Computed values

Within DFT-PBEsol, SnGeSi in C2/m is found to have a unit cell dimension a of 13.69 Å, a lattice parameter b of 4.170 Å, a lattice parameter c of 5.884 Å, a density ρ of 4.794 g/cm^3, a mean nearest-neighbor separation of 2.444 Å and a conventional unit cell angle β of 115.2 °.